Within SG4, rhombohedral CuAgBa2 (R3m) is found to have a density of states within about 0.2 eV of the Fermi energy of 0.684 states/eV per atom and a ⟨v_F⟩ of 3.629 10⁵ m/s.
orthorhombic NbSi2C3 (Imm2) was studied in v2-sregTM, where its density of states within about 0.2 eV of the Fermi energy equals 0.396 states/eV per atom.